## reaction Ir(MeCp)(cod)* → Ir(cyclo[CCH2CH2CHCHCH2CH2CH])(MeCp)* + H* on Ir(111) precovered with 7.4 O per nm², 1.61 nm² cell, cod: 1,5-cyclooctadiene
r2SCAN+rVV10//rev-vdW-DF2 results
remark: the same calculation in rev-vdW-DF2 missed its lab check on clean surfaces' barriers; any barrier to entering the layer is left out
transition-state energy referenced to the vapor-phase reactant: -0.41 eV

## Pd_5 on bare wz-ZnO(10-10), adsorption only, no surface reaction
rev-vdW-DF2 results
remark: the same calculation in r2SCAN+rVV10 missed its lab check; the flat form isn't level
energy change on going from the flat-lying to the heaped or upright form: -0.04 eV

## ZrHfO$_4$ (#7), pair made of nitrogen incorporated on the oxygen sublattice and silicon incorporated on the hafnium sublattice (N$_{O}$–Si$_{Hf}$), polar orthorhombic phase, Hf and Zr in alternate (001) planes, charge 0, spin 1/2, on the O site with 2 Hf and 1 Zr at a mean 2.11 Å, about C1 symmetry, nucleus: N with 1 Si at 1.83 Å, 1 Hf at 2.25 Å and 1 Zr at 2.32 Å, part of the defect and with the most spin
r2SCAN on HSE06 geometries results
remark: this charge is never the stable one
¹⁴N NQCC: 4.79 MHz
net unpaired spin inside the atomic Voronoi polyhedron: 0.832 electrons

## θ-TaN(0001), with a full layer of NH in the places of the next N, C atom (in C3H9Si; bonded to 3 H and Si; one of 3 alike) of the adsorbed product of the step N-H* + SiMe3(NMe2) → N-SiMe3* + HNMe2, surface concentration Γ = 1.12 nm⁻²
r2SCAN ΔSCF on r2SCAN+rVV10 geometries results
remark: not checked against measurements; an idealized termination; the program warned about the relaxation's electronic state; the slab is probably too thin, so it may be 0.4 eV off; the product may have lower forms; the hole is probably overscreened in this small cell
core-level C 1s binding-energy shift (relative to C bonded to 3 H and Si in gaseous SiMe3(NMe2), after adding the adsorbate-free surface's work function): -2.23 eV
screening part of the carbon 1s core-level shift measured from C with 3 H and one Si as bonded neighbours in SiMe3(NMe2) vapour (aligned to the vacuum level by adding the adsorbate-free work function): -1.68 eV

## wurtzite AlN (P63mc), Co on Al's site, charge +1, 5 unpaired electrons, no free-carrier scattering, averaged over directions
r2SCAN + T-matrix and Boltzmann transport results
remark: this method missed its lab check on dopants that give free carriers; the defect's scattering is probably a little low; leaves out scattering by the defect's spin or reorientation
lattice contribution to the thermal conductivity at 300 K with 1 × 10¹⁷ defects per cm³: 344 W/m·K
lattice thermal conductivity at 300 K for a defect concentration of 1 × 10¹⁸ cm⁻³: 340 W/m·K
lattice thermal conductivity κ$_l$ (300 K, 1e19 defects/cm³): 305 W/m·K
κ$_L$ at 300 K with 1 × 10²⁰ defects/cm³: 189 W/m·K
lattice thermal conductivity (LTC) with 1 × 10^21 defects/cm^3 at T = 300 K: 74.9 W/m·K

## originally bare monoclinic HfO$_2$(-111) to which HCl has been added at 3.1 per nm², recoil ejection of HfCl from the surface, HfCl given 25.35 eV along the outward surface normal as one unit, bound by 5 Hf-O bonds, Hf 2.47 Å beneath the top atom, 1.31 nm² cell, T = 0 K, one MD run, leaving fragment counted as the kicked atoms and any ligands that stayed on them, without those that detached
r2SCAN molecular dynamics results
sphere-projected magnetic moment of the leaving fragment at 277.3 fs: 0.02 μB
sphere-projected magnetic moment of the leaving fragment at 317.8 fs: 0.01 μB

## amorphous In-Ga-Zn-O (In:Ga:Zn = 1:3:6), Zn atom (bonded to 4 O; to 5 O without the defect; 2.61 Å from the defect) at an O vacancy with one H 2.3 Å away (charge -1; as H on metal; the missing O was bonded to 1 Ga and 3 Zn; the metals nearest to the vacant site are Ga at 1.5 Å, Zn at 1.7 Å, Zn at 1.7 Å, Zn at 2.6 Å and In at 3.4 Å)
r²SCAN results
remark: such values missed their lab check; a learned potential made the glass; metals trap two of the electrons, and in HSE06 such forms are almost never as stable as charge +1
⁶⁷Zn quadrupolar coupling constant C_Q: 16.8 MHz
quadrupolar asymmetry: 0.39

## amorphous Ga-Zn oxide (Ga:Zn = 1:1), Zn atom (bonded to 4 O at 1.88 to 2.13 Å), defect-free, quenched sample 5
LAK on r2SCAN geometries results
remark: such values missed their lab check; a learned potential made the glass
⁶⁷Zn quadrupolar coupling constant C_Q: 31.4 MHz

## one Ca atom on free-standing monolayer h-BN with a four-atom hole (one N and its three neighbours) whose 6 rim atoms each carry one H
RPBE on r2SCAN+rVV10 geometries results
remark: not checked against measurements
penetration barrier through the sheet from the landing site: 1.55 eV

## clean rutile TiO$_2$(110), ordered monolayer of the sulfonic acid C18H38O3S (R-SO3H → RSO3* + H*, R = octadecyl, H* on a surface anion), 3.49 × 10¹⁴ molecules/cm², 2 per cell
rev-vdW-DF2 results
remark: this kind of calculation missed its lab check; sensitive to the slab's thickness; such changes were mostly too negative
work function shift ΔΦ on coating (vacuum-level step, excluding band bending): -0.70 eV

## elementary step CH$_3$CH(CH$_3$)OH* → CH$_3$CH(CH$_2$)OH* + H* on Mo(110) precovered with 2.3 cyclopentadienyl groups per nm², surface cell area 1.75 nm²
RPBE//rev-vdW-DF2 results
remark: any barrier to entering the layer is left out
transition-state energy referenced to the vapor-phase reactant: 1.41 eV

## Hf solute atom at the Σ3 (112) symmetric tilt grain boundary about [1-10] in fcc Rh, segregation site: most open Rh, boundary area per solute atom = 0.71 nm²
r²SCAN results
remark: this method missed its lab check
impurity segregation energy with respect to the substitutional position in bulk Rh (negative = attractive): -0.21 eV

## Pd$_2$Si (#189), unsupported (10-10) film with a thickness of 1.68 nm, made, 21-atomic-layer slab, both surfaces Pd-terminated, unrelaxed spacing of 0.34 Å to the subsurface Si layer, T = 300 K, transport along [1-210]
r²SCAN results
remark: not checked against measurements
ballistic conductance normalised to width: 5.86 G₀/nm
conductance per unit cross-section in the ballistic limit: 0.270 ×10¹⁵ S/m²
ballistic conductance per unit area normalised by its bulk value: 0.755
conductivity normalised by its bulk value at the same constant τ: 0.542

## pristine Ru(0001) slab, band of the rock of CH3 bonded to Ru and Si (mixed with the rock of CH3 bonded to Si; the 3rd highest in wavenumber of 3 such; 3 modes per cell) at the reacting site after the step SiHMe3 → SiMe3* + H*, cell area 1.0 nm²
r2SCAN+rVV10 results
remark: such values missed their lab check in r2SCAN+rVV10; the product may have lower forms
harmonic wave number of the lowest-energy mode in the band: 673 cm⁻¹
max. harmonic freq. in the band: 712 cm⁻¹

## amorphous In-Ga-Zn oxide (In:Ga:Zn = 2:3:1), Ga atom (bonded to 5 O at 1.85 to 2.05 Å), defect-free, quenched sample 3
LAK on r2SCAN geometries results
remark: such values missed their lab check; a learned potential made the glass
nuclear quadrupole coupling constant C_Q of ⁷¹Ga: 7.3 MHz

## P on the Ru site at the coincidence interface between RuAl(110) and N-terminated TiN(111), areal solute density 1/1.64 nm⁻², commensurate 13:21 surface cells, θ = 11.3°, ε(TiN) = 1.7%, -1.2%
r²SCAN results
remark: this method missed its lab check; an idealized interface, with no sites tried inside the TiN; the host has moments that may be an artifact
Rice-Wang embrittlement energy per solute atom, signed negative for embrittlers and positive for cohesion enhancers, solute ending up on the RuAl fracture surface: -0.69 eV
segregation-induced change in W$_{sep}$ per unit area (solute staying on the RuAl fracture surface): -0.07 J/m2

## amorphous In-Zn oxide (In:Zn = 5:1), hydroxyl's O at interstitial H (charge +1)
LAK on r2SCAN geometries results
remark: such values missed their lab check; a learned potential made the glass; some sites include a lasting rearrangement of the glass
¹⁷O NMR quadrupolar coupling magnitude abs(C_Q), averaged over 28 sites: 5.26 MHz
minimum absolute nuclear quadrupole coupling constant C_Q of oxygen-17 among 28 sites: 3.12 MHz
largest absolute ¹⁷O NQCC (C_Q) of 28 oxygen sites: 7.07 MHz
1σ width of the distribution of oxygen-17 quadrupolar coupling (C_Q) magnitudes over 28 sites: 1.02 MHz
mean absolute ¹⁷O NQCC (C_Q) for the 6 sites with a first coordination shell of 2 In and 1 Zn: 5.35 MHz
⟨abs(C_Q)⟩ of ¹⁷O over 17 sites bonded to 3 In: 5.17 MHz

## zinc blende BeO with Mg on 16.7% of the cation sites, stress-free, one quasi-random Be40Mg8O48 cell
HSE06 on r2SCAN+rVV10 geometries results
remark: this method missed its lab check
calculated E$_g$ (counting any defect levels): 7.98 eV

## ferroelectric TaLiO$_3$, gold incorporated on the lithium sublattice (Au$_{Li}$)
DD-RSH-CAM results
remark: spin-orbit coupling matters here, and is left out; less sure for a partly filled d or f shell
ε(2+/0) − E$_v$: 2.84 eV
E$_c$ − ε(2+/0): 3.70 eV

## Sn$_4$Ni$_3$ (#12), Ni3Sn4-type structure, axes b < c < a, β = 105°, in shear on (100) along [010], other stresses relaxed
r²SCAN results
stiffness of the softest long-wavelength acoustic mode at a shear strain of 24.5%: 2.1 GPa

## beta-Ga$_2$O$_3$, nickel interstitial (Ni$_{i}$), q = +2, S = 2/2, n$_{def}$ = 1×10²⁰ cm⁻³, without phonon–carrier scattering, orientational average
r2SCAN + T-matrix and Boltzmann transport results
remark: this method missed its lab check on dopants that give free carriers; the defect's scattering is probably a little low; leaves out scattering by the defect's spin or reorientation; probably a little high, from the phonon mesh
drop in κ$_{lat}$ at T = 300 K: 25 %
300 K thermal resistivity rise due to defects: 17 m K/kW

## HF$_2$⁻-induced Si–H bond rupture in SiH(SiH$_3$)(OH)-H (a molecular model of silicon) in aqueous media, microsolvated by 3 extra waters, 1 mol/L etchant, associative route
B3LYP-D4/C-PCM results
remark: this method missed its lab check
G(top) − G(bottom) at 25 °C for the two points that set the ωB97M-V barrier: 61.5 kJ/mol

## tetragonal P4mm PbTiO$_3$ (001) grown on a SrO-terminated SrRuO$_3$(001) bottom electrode and capped with a Pt(001) top electrode, in short circuit, thickness 17 cation planes, TiO$_2$ ending, SrRuO$_3$ (cubic perovskite) and Pt (fcc) strained to fit the film, abrupt monodomain, downward polarization
TASK on r2SCAN+rVV10 geometries results
remark: not checked against measurements; carriers spilled into the film in r2SCAN+rVV10, so barriers and fields reflect a pinned band edge, not the interface
out-of-plane E-field in the film (negative if depolarizing): -4.0 MV/cm

## α-cristobalite SiO2(101) with 4.9 single silanols per nm², band of the bend of OH bonded to Si (mixed with the Si-O stretch of OH bonded to Si; motion of the slab's own bonds; the lower in wavenumber of 2 such; 4 modes per cell) at the reacting site after the step O-H* + MoOCl4 → O-MoOCl3* + HCl, 1.6 nm² cell
GGA-PBEsol results
remark: not checked against measurements; the product may have lower forms; rough, from few k-points
infrared band strength per cell, summed over the two in-plane axes: 490 km/mol